Simulation summary

When tetragonal Ba₂YCu₂InO₇ (space group P4/mmm) is calculated with r2SCAN (remark: has imaginary modes), the most imaginary phonon frequency is -204 cm-1, the highest phonon frequency is 662 cm-1 and the highest longitudinal phonon frequency at gamma is 659 cm-1.
We ran r²SCAN+rVV10 on rhombohedral BiAuSeS (space group R3m) (remark: has imaginary modes) and found that its most imaginary phonon frequency is -11 cm-1, its highest phonon frequency is 383 cm-1 and its highest longitudinal phonon frequency at gamma is 383 cm-1.
When SrSnF4 (space group P4/mmm) is calculated with r2SCAN (remark: has imaginary modes), the most imaginary phonon frequency is -133 cm-1, the highest phonon frequency is 363 cm-1 and the highest longitudinal phonon frequency at gamma is 363 cm-1.
When LaCrRuO6 (space group P-1) is calculated with r²SCAN+U (remark: has imaginary modes), the most imaginary phonon frequency is -14 cm-1 and the highest phonon frequency is 711 cm-1.
We ran r²SCAN+rVV10 on orthorhombic TeO₂ (space group Pmc2₁) (remark: has imaginary modes) and found that its most imaginary phonon frequency is -93 cm-1, its highest phonon frequency is 811 cm-1 and its highest longitudinal phonon frequency at gamma is 794 cm-1.
When tetragonal ZnHfN₂ (space group I4₁/amd) is calculated with r2SCAN (remark: has imaginary modes), the most imaginary phonon frequency is -103 cm-1, the highest phonon frequency is 762 cm-1 and the highest longitudinal phonon frequency at gamma is 698 cm-1.
We ran r²SCAN+rVV10 on hexagonal SrAgBi (space group P6₃/mmc) (remark: has imaginary modes) and found that its most imaginary phonon frequency is -19 cm-1.
We ran r2SCAN on thortveitite-type Cu₂As₂O₇ (remark: has imaginary modes) and found that its most imaginary phonon frequency is -101 cm-1, its highest phonon frequency is 1032 cm-1 and its highest longitudinal phonon frequency at gamma is 1032 cm-1.
When W2MoTe4Se2 (space group P3m1) is calculated with r²SCAN+rVV10 (remark: has imaginary modes), the most imaginary phonon frequency is -8 cm-1 and the highest phonon frequency is 296 cm-1.
We ran r²SCAN+U on huntite-type GdFe₃(BO₃)₄ (remark: has imaginary modes) and found that its most imaginary phonon frequency is -26 cm-1, its highest phonon frequency is 1409 cm-1 and its highest longitudinal phonon frequency at gamma is 1398 cm-1.
We ran r²SCAN+U on Ca2FeMoO6 (space group C2/m) (remark: has imaginary modes) and found that its most imaginary phonon frequency is -123 cm-1 and its highest phonon frequency is 764 cm-1.
When trigonal Sr₃MgV₂O₉ (space group P3̄m1) is calculated with r2SCAN (remark: has imaginary modes), the most imaginary phonon frequency is -264 cm-1 and the highest phonon frequency is 847 cm-1.
When tetragonal AgBi₂CuO₂Se₂ (space group P4̄m2) is calculated with r2SCAN (remark: has imaginary modes), the most imaginary phonon frequency is -46 cm-1, the highest phonon frequency is 492 cm-1 and the highest longitudinal phonon frequency at gamma is 491 cm-1.
We ran r2SCAN on monoclinic ErWO₄Cl (space group C2/m) (remark: has imaginary modes) and found that its most imaginary phonon frequency is -11 cm-1, its highest phonon frequency is 1015 cm-1 and its highest longitudinal phonon frequency at gamma is 1010 cm-1.
When SrLaMnO4 (space group Cmcm) is calculated with r²SCAN+U (remark: has imaginary modes), the most imaginary phonon frequency is -394 cm-1.
When orthorhombic RuSbTe (space group Pmn2₁) is calculated with r2SCAN (remark: has imaginary modes), the most imaginary phonon frequency is -202 cm-1 and the highest phonon frequency is 226 cm-1.